Calculated properties

H at the (10-13)[1-210] symmetric tilt grain boundary in hcp Ru (1.5 solute atoms per nm²) was studied in RPBE (remark: the same calculation in r2SCAN missed its lab check), where its segregation energy from its most stable site in bulk Ru (negative if bound) (most stable site) equals -0.22 eV.